diamond cubic silicon in Fd-3m, No. 227, Zr in an interstitial position (Zr_i), charge +1, spin 3/2, about Td symmetry, nucleus: Si with 4 Si at 2.32 to 2.47 Å and 1 Zr at 2.53 Å, 2.53 Å from the atom with the most spin, mean of 4 alike by PBEsol on HSE06 geometries → atomic spin population (Voronoi partitioning) 0.074 electrons